Crystal & System & Method & Remark & Result \\
\hline
adsorbate-free Si(100) with buckled Si-Si dimers in a p(2×2) arrangement & Mo atom (in Cl2MoO; bonded to O and 2 Cl, and to Si of the surface) of reacted MoOCl4 (split into Cl2MoO (on Si) and 2 × Cl (on Si)), surface coverage 0.85 nm⁻² & r2SCAN+rVV10 & other products may be lower & Mo-O bond distance 1.86 Å; shortest Mo-Cl bond distance 2.23 Å; longest Mo–Cl bond 2.32 Å; Mo–Si bond length to the surface 2.32 Å; height above the topmost non-hydrogen atom of the adsorbate-free surface 1.8 Å \\
gaseous MgF(OH) & name: fluoro(hydroxo)magnesium & ωB97M-V without VV10//ωB97X-D3(BJ) & not checked against measurements & static isotropic electronic polarizability α$_{iso}$ 3.49 Å³ \\
oxidative addition reaction IrCl(CO)$_{2}$ + NH$_{3}$ → IrH(NH$_{2}$)Cl(CO)$_{2}$ in the gas phase & - & transition-state theory with Eckart tunneling on PBE0-D3(BJ)//ωB97X-D3(BJ) & the same calculation in ωB97M-V missed its lab check on rates; may be far slower at low pressure; the pair may be trapped as a complex & common logarithm of the high-pressure limiting rate coefficient in cm³ molecule⁻¹ s⁻¹ at 100 °C -15.7; common logarithm of the high-pressure limiting rate coefficient in cm³ molecule⁻¹ s⁻¹ at 200 °C -15.3; common logarithm of the high-pressure limiting rate coefficient in cm³ molecule⁻¹ s⁻¹ at 300 °C -15.0; common logarithm of the high-pressure limiting rate coefficient in cm³ molecule⁻¹ s⁻¹ at 400 °C -14.7 \\
Si0.5Ge0.5(100)-(2×1), with one Cl on each dimer atom & reaction Cl* + SiH3Me → H* + SiH2MeCl (SiH3Me = methylsilane), 1.22 nm² cell, gas at 10 Pa & transition-state theory on rev-vdW-DF2//r2SCAN+rVV10 & this method missed its lab check on sticking probabilities; one random arrangement of the alloy & Arrhenius E$_{a}$ of the reaction from the adsorbed state at 250 °C 1.10 eV; log10[k(250 °C)/s⁻¹] for the adsorbed precursor state reacting 0.4; log10(k$_{rev}$/s⁻¹) at 250 °C 1.0; log10 of the reaction probability per surface collision at 250 °C -13.3 \\